Computed values

AlAsSiS (P3m1, #156) / HSE06+D3 / computed smallest direct gap 2.866 eV / hole mass (harmonic mean over directions) 0.542 m_e / median energy of the optical transitions 5.870 eV
Rb2Ag2ZrSe4 (C222) / HSE06 hybrid DFT / computed smallest direct gap 3.020 eV / median energy of the optical transitions 6.193 eV
Ag2AlInO4 (P2/m, #10) / revM11 / computed smallest direct gap 8.123 eV
CSi5 (R32, #155), -0.5% biaxial strain in the (0001) plane / r2SCAN meta-GGA / computed smallest direct gap 1.010 eV
ZrHfSnSe6 (P3m1) / HSE12 / computed smallest direct gap 1.868 eV
In2S3 (R-3c, #167) / SCAN0 / computed smallest direct gap 2.673 eV; vs lab value: In2S3 (β, I41/amd): smallest direct gap 2.03 eV (300 K, optical)
Hf2ZrSn2Se10 (P-3m1) / HSE06+D3 / computed smallest direct gap 1.749 eV
monoclinic Ag2CO3, +2% uniaxial strain along [001], other dimensions held / HSE06 hybrid DFT / computed smallest direct gap 2.868 eV
RuBi4Br2 (I4/m, #87), +3% biaxial strain in the (110) plane, other dimensions held / rev-vdW-DF2 / computed smallest direct gap 0.785 eV
BeHg3S4 (P-43m, #215) / HSEsol / computed smallest direct gap 1.503 eV / hole mass (harmonic mean over directions) 0.834 m_e
SiSe2 (C2, #5) / TM / computed smallest direct gap 2.309 eV
Li2YScS4 (P2/m, #10) / HSE06 hybrid DFT / computed smallest direct gap 2.642 eV
chalcopyrite CuGaS2 (I-42d, #122) / SCAN0 / computed smallest direct gap 3.073 eV; vs lab value: band gap 2.4 eV
Sn2PtSe6 (C2/m), -1% biaxial strain in the (001) plane / r²SCAN+rVV10 / computed smallest direct gap 1.145 eV
TiGeSi2O8 (P3) / DFT (PBEsol) / computed smallest direct gap 4.489 eV
ordered MgS0.5Se0.5 (I41/amd, #141) / revTPSS / computed smallest direct gap 2.546 eV
LiAgHgSiTe4 (Pc, #7) / M11 / computed smallest direct gap 5.277 eV
Mg2AlSbN4 (Pmn21) / HSE06 hybrid DFT / computed smallest direct gap 3.153 eV
Ti3Si2GeN8 (Cm, #8), at 10 GPa / GW (G0W0@PBEsol) / computed smallest direct gap 2.124 eV
CsH5P2O8 (P-1), -1.5% biaxial strain in the (100) plane / AM05 / computed smallest direct gap 5.893 eV
Hg2Zn3STe4 (R3m, #160) / r2SCAN meta-GGA (remark: doubtful: the gap is so narrow that the bands may be crossed or inverted) / computed smallest direct gap 0.026 eV
Mg3Al2SiO8 (Cm, #8), -0.5% biaxial strain in the (010) plane / r2SCAN meta-GGA / computed smallest direct gap 4.462 eV
Pb2CdSn3S6 (C2/m, #12) / r²SCAN-L / computed smallest direct gap 0.556 eV
CdMgSeTe (Pmn21, #31) / r2SCAN meta-GGA / computed smallest direct gap 1.652 eV
PtS2Cl6 (P-1, #2), at 2 GPa / B3PW91 / computed smallest direct gap 3.381 eV
KCN5O2 (Cc, #9), -1.5% biaxial strain in the (001) plane / HSE06 hybrid DFT / computed smallest direct gap 4.371 eV / energy relative to the unstrained cell 0.772 meV/atom / mean in-plane stress, positive in tension -0.288 GPa
MgCd2Hg2Se5 (R3m, #160) / optB88-vdW (remark: doubtful: the gap is so narrow that the bands may be crossed or inverted) / computed smallest direct gap 0.112 eV
Li2ZnBr2I2 (P1, #1) / HSE06 hybrid DFT / computed smallest direct gap 4.547 eV / hole mass (harmonic mean over directions) 1.235 m_e / shear modulus (Hill average) 6.24 GPa / Young's modulus (Hill average) 15.97 GPa / Poisson's ratio (Hill average) 0.281 / longitudinal speed of sound in a polycrystal 2.363 km/s
AlAsSSe3 (P1), -0.8% uniaxial strain along [010] / HISS / computed smallest direct gap 2.655 eV / energy relative to the unstrained cell 0.101 meV/atom / uniaxial stress, positive in tension -0.153 GPa
Ba2SbAsO6 (Cm, #8) / DFT (PBEsol) / computed smallest direct gap 0.851 eV
CoPSe (P21/c), +2.4% biaxial strain in the (100) plane, other dimensions held / HSE06 hybrid DFT (remark: doubtful: the step to a band edge, which was taken from another method's bands, may not hold here) / computed smallest direct gap 1.538 eV
Sn3Br4I2 (P-3m1, #164), +2% biaxial strain in the (0001) plane / HSE06 hybrid DFT / computed smallest direct gap 2.636 eV